Pd₈InSn₂ (No. 71), neutral antisite palladium on the tin sublattice (PdSn), 33-atom cell, from the pure elements by rev-vdW-DF2 (remark: doubtful: it includes the strain energy of another functional's geometry) → formation energy E_f 1.73 eV
Ga₂AsBi(110) surface (No. 122), 14.9 Å film by DFT (PBEsol) → E_surf 0.54 J m-2
Ca₂Pd₃Bi (No. 166) by mBEEF → density of states within about 0.4 eV of the Fermi energy 0.439 states/eV per atom
Sc₃Ir₂In₃ (No. 189) by HSE06 hybrid DFT (remark: doubtful: it includes the strain energy of another functional's geometry) → formation energy per atom -0.79 eV/atom
SrCuO₂ (No. 63), niobium substituting for copper (NbCu), 1 in 8 by PET-MAD-S 1.6 (machine-learned potential) → ΔE_sub -3.83 eV
Hf3PtAl3Ge2 (P31m), neutral Pt-on-Hf antisite, 27-atom cell by r2SCAN meta-GGA → density of states within about 0.4 eV of the Fermi energy 0.462 states/eV per atom
CaAg₂ (No. 74) by TASK → density of states within about 0.4 eV of the Fermi energy 0.357 states/eV per atom
V4W3Cr (P4/mmm), (110) surface, 10.7 Å film by DFT (PBEsol) → density of states within about 0.2 eV of the Fermi energy 0.920 states/eV per atom
argyrodite Li₆PO₅Br, neutral native oxygen interstitial (Oᵢ), 52-atom cell by AM05 → total spin magnetic moment of the cell 2 μB, largest local magnetic moment (spin contribution) 1.151 μB
MgAg₂GeSe₄(100) surface (No. 82), 8.9 Å film by DFT (PBEsol) → average nearest-neighbour interatomic distance 2.428 angstrom, geometric slab thickness excluding atomic radii 9.253 angstrom, minimum interatomic distance 2.268 angstrom
NbMo₂Pt(110) surface (No. 40), 4.1 Å film by HSE06 hybrid DFT → theoretical bandgap energy 0.00 eV
Ba₃Ga₂ (No. 127), neutral vacancy on the barium sublattice (VBa) (15-fold site), 40-atom cell, Ba-rich by SOGGA (remark: doubtful: it includes the strain energy of another functional's geometry) → formation energy E_f 1.83 eV
BaVAsO₆(112̄0) surface (No. 149), 5.0 Å film by HSE06 hybrid DFT → CBM depth below vacuum 4.07 eV
Ba₃AlGaGeSi (No. 9) by DFT (PBEsol) → density of states within about 0.4 eV of the Fermi energy 0.505 states/eV per atom, energy relative to the composition-weighted average of Ba₃Al₂GeSi and Ba₃Ga₂GeSi in their C2/c forms -1.192 meV per atom
ScCo6Ge6 (P6/mmm), (10-11) surface, 3.8 Å film by DFT-LDA → work function Φ 4.53 eV
TiTa2Mo (Immm) by r2SCAN+SOC → density of states within about 0.2 eV of the Fermi energy 1.064 states/eV per atom, average band velocity magnitude at EF 3.817 10⁵ m/s